Simulation summary

[r2SCAN meta-GGA] Li8CeO6 [R-3]: 1D u_rms(Li) at 0 K = 0.084 Å, 1D u_rms(Ce) at 0 K = 0.031 Å, 1D u_rms(O) at 0 K = 0.060 Å
[r2SCAN meta-GGA] orthorhombic Pd3S8Ta2 [Pbam]: 1D u_rms(Pd) at 0 K = 0.036 Å, 1D u_rms(Ta) at 0 K = 0.030 Å, 1D u_rms(S) at 0 K = 0.048 Å
[r2SCAN meta-GGA] triclinic Cu2S3SeSnZn [P1]: 1D u_rms(Cu) at 0 K = 0.053 Å, 1D u_rms(Zn) at 0 K = 0.048 Å, 1D u_rms(Sn) at 0 K = 0.038 Å, 1D u_rms(Se) at 0 K = 0.042 Å, 1D u_rms(S) at 0 K = 0.050 Å
[r2SCAN+U] R-phase BiFeO3: 1D u_rms(Bi) at 0 K = 0.033 Å, 1D u_rms(Fe) at 0 K = 0.039 Å, 1D u_rms(O) at 0 K = 0.058 Å
[r2SCAN meta-GGA] trigonal Ag5MgO6Sb [P-31c]: 1D u_rms(Ag) at 0 K = 0.043 Å, 1D u_rms(Mg) at 0 K = 0.052 Å, 1D u_rms(Sb) at 0 K = 0.030 Å, 1D u_rms(O) at 0 K = 0.055 Å
[r2SCAN meta-GGA] trigonal CEr2N2O2 [P-3m1]: 1D u_rms(Er) at 0 K = 0.029 Å, 1D u_rms(C) at 0 K = 0.057 Å, 1D u_rms(O) at 0 K = 0.051 Å, 1D u_rms(N) at 0 K = 0.063 Å
[r2SCAN+U] pyrochlore Mn2O7Tm2: 1D u_rms(Tm) at 0 K = 0.032 Å, 1D u_rms(Mn) at 0 K = 0.033 Å, 1D u_rms(O) at 0 K = 0.051 Å
[r2SCAN meta-GGA] trigonal Ag2As2CaSr [P-3m1]: 1D u_rms(Sr) at 0 K = 0.045 Å, 1D u_rms(Ca) at 0 K = 0.056 Å, 1D u_rms(Ag) at 0 K = 0.046 Å, 1D u_rms(As) at 0 K = 0.046 Å